Calculated properties

1. RbKLaTaO5 in P4/nmm: DFT-r2SCAN formation enthalpy -2.90 eV atom⁻¹